strained cells' stresses (r²SCAN) predicts that HgAsP [P41212] (temperature: 600, bands: hse06, carriers: electrons, doping: 19) has a longitudinal modulus M passed to AMSET of 92 GPa.
strained cells' stresses (r²SCAN+rVV10) predicts that monoclinic Au₂SbAsTe₂ [P2₁/c, no. 14] (temperature: 600, bands: hse06, carriers: electrons, doping: 19) has a longitudinal modulus M passed to AMSET of 69 GPa.
strained cells' stresses (r²SCAN) predicts that cubic magnesium nitride [Ia3̄, no. 206] has a longitudinal modulus M passed to AMSET of 233 GPa.
strained cells' stresses (r²SCAN+rVV10) gives orthorhombic RuInGa₂ [Pmn2₁, no. 31] (temperature: 300, bands: hse06, carriers: holes, doping: 19) a longitudinal modulus M passed to AMSET of 203 GPa.
strained cells' stresses (r²SCAN) predicts that orthorhombic NaCdSb [Pnma, no. 62] (temperature: 900, bands: hse06, carriers: holes, doping: 19) has a longitudinal modulus M passed to AMSET of 58 GPa.
strained cells' stresses (r²SCAN+rVV10) predicts that rhombohedral Ag₃Au₃Sn₁₀P₁₂ [R3m, no. 160] (temperature: 600, bands: hse06, carriers: holes, doping: 19) has a longitudinal modulus M passed to AMSET of 109 GPa.
strained cells' stresses (r²SCAN) predicts that monoclinic ordered Hg₀.₂₅Cd₀.₇₅Sb₀.₇₅As₀.₅P₀.₇₅ [P2₁, no. 4] has a longitudinal modulus M passed to AMSET of 77 GPa.
strained cells' stresses (r²SCAN+rVV10) gives monoclinic ordered AgInTe₁.₅S₀.₅ [C2, no. 5] a longitudinal modulus M passed to AMSET of 63 GPa.